Q: What does spin-polarised G0W0 from r2SCAN give for inverse trirutile Cr2WO6 [P42/mnm] (start: r²SCAN)?
A: The margin from the conduction edge up to the lowest empty d level by G0W0 from r2SCAN is 0.00 eV.

Task: estimate the spin-polarised G0W0 from r2SCAN result for Ca2LaRuO6 [Pc] (start: r²SCAN).
Answer: margin from the conduction edge up to the lowest empty d level by G0W0 from r2SCAN 0.00 eV

Task: estimate the spin-polarised G0W0 from r2SCAN result for CaFeO<sub>2</sub> [P-42<sub>1</sub>m] (start: r²SCAN).
Answer: margin from the conduction edge up to the lowest empty d level by G0W0 from r2SCAN 0.00 eV

Q: What does spin-polarised G0W0 from r2SCAN give for MgMo<sub>2</sub>O<sub>4</sub> [Fd-3m] (start: r²SCAN)?
A: The margin from the conduction edge up to the lowest empty d level by G0W0 from r2SCAN is 0.00 eV.